r²SCAN+rVV10 run on LiInHfZrS6 [C2/c] finished: volume per atom = 22.1 Å^3/atom
r²SCAN+rVV10 run on Pb2PtSn3O12 [P2/c] finished: formation enthalpy = -1.41 eV/atom